Calculated properties

HSE gives the Cd$_\text{Si}$ defect in Hf$_2$Si (I4/mcm) (12.5% Cd-doped) a density of states N(E) averaged over approximately E$_F$ ± 0.4 eV of 0.411 states/eV per atom. HSE gives the neutral Ni$_\text{Ge}$ defect (9-fold site) in Sc$_3$Ni$_4$Ge$_4$ (Immm) (33-atom host supercell) (remark: doubtful: the average over energy may be far from the value at the Fermi level itself, and can even change the other way) a density of states N(E) averaged over approximately E$_F$ ± 0.4 eV of 0.366 states/eV per atom. r²SCAN predicts that the N$_\text{O}$ defect (next to 2 W) in IrWO$_5$ (Amm2) (5% N-doped) has a density of states N(E) averaged over approximately E$_F$ ± 0.4 eV of 0.241 states/eV per atom. r²SCAN gives Cu$_6$Zn$_5$Ge (P2/m) a density of states N(E) averaged over approximately E$_F$ ± 0.4 eV of 0.226 states/eV per atom. GGA-PBEsol predicts that the Al$_\text{Cr}$ defect in A15 Cr$_3$Ge (1/24 substitution) has a density of states N(E) averaged over approximately E$_F$ ± 0.4 eV of 0.752 states/eV per atom. r2SCAN+SOC predicts that Ag substituting for Pt in CaPtP (P-6m2) (12.5% Ag) has a density of states N(E) averaged over approximately E$_F$ ± 0.4 eV of 0.376 states/eV per atom. GAM predicts that a neutral Ni vacancy (site 1 of 3) in La2IrNi4Sb3 (P-4m2) (30-atom cell) has a density of states N(E) averaged over approximately E$_F$ ± 0.4 eV of 0.948 states/eV per atom. r2SCAN+D3(BJ) gives the neutral V$_\text{S}$ defect (site 7 of 7) in TaW$_3$S$_7$Te (P3m1) (36-atom host supercell) a density of states N(E) averaged over approximately E$_F$ ± 0.4 eV of 0.132 states/eV per atom.